Formula	Space group	System	Theory	ε_∞ used in AMSET
MoSeS	P-3m1, no. 164	-	perturbation theory (r2SCAN)	12.3
CuAlTeSe	Cc, no. 9	-	perturbation theory (r2SCAN)	7.9
SnSi2Te6	C2/c, no. 15	temperature: 600, bands: hse06, carriers: holes, doping: 19	perturbation theory (r2SCAN)	10.0
La2N2S	C2/c, no. 15	-	perturbation theory (r2SCAN)	8.5
In6TeO12	R-3, no. 148	-	perturbation theory (r2SCAN)	4.3
Sr3BiN	Pm-3m	-	perturbation theory (r2SCAN)	9.3
CaFe2O4-type SrIn2O4	-	-	perturbation theory (r2SCAN)	4.2
orthorhombic ZnGeN2	Pna2_1, no. 33	-	perturbation theory (r2SCAN)	5.5
Na5InS4	P2_1/m, no. 11	-	perturbation theory (r2SCAN)	3.8
ZrGeO3	R-3, no. 148	-	perturbation theory (r2SCAN)	4.6
HgCd2Se2S	Cmc2_1, no. 36	-	perturbation theory (r2SCAN)	7.3
Y2TeSe2	Immm, no. 71	-	perturbation theory (r2SCAN)	6.7
PbAl2Te4	P4/nbm, no. 125	-	perturbation theory (r2SCAN)	10.1
AgZnGaS3	Cm, no. 8	-	perturbation theory (r2SCAN)	6.0
Sc3InS6	R3, no. 146	-	perturbation theory (r2SCAN)	7.6
CuCdAuSiTe4	I-4, no. 82	-	perturbation theory (r2SCAN)	12.4
RaTa8O14	Pbam, no. 55	-	perturbation theory (r2SCAN)	8.7
LaAgOSe	P4/nmm	-	perturbation theory (r2SCAN)	6.7
MgZn2P2	P-3m1	-	perturbation theory (r2SCAN)	10.6
CuGa3As2Te2	P-4m2, no. 115	-	perturbation theory (r2SCAN)	12.6
TlPt2Se3	P-3m1	-	perturbation theory (r2SCAN)	19.5
Sc2MoO6	P321, no. 150	temperature: 900, bands: hse06, carriers: electrons, doping: 19	perturbation theory (r2SCAN+U)	5.3
ZrSnSe4	Imm2, no. 44	temperature: 600, bands: hse06, carriers: holes, doping: 19	perturbation theory (r2SCAN)	9.7
ZnAlPSe	R3m, no. 160	-	perturbation theory (r2SCAN)	6.8